| Compound | Symmetry | Case | Theory | Remark | Result |
|---|---|---|---|---|---|
| Al3GaSe6 | Cm | -1.5% biaxial strain in the (001) plane | DFT (LDA) | doubtful | electron effective mass 0.26 m0 |
| La₂Ni₂O₅ | C2/c | - | DFT-PBEsol | - | calculated bandgap energy 0.00 eV |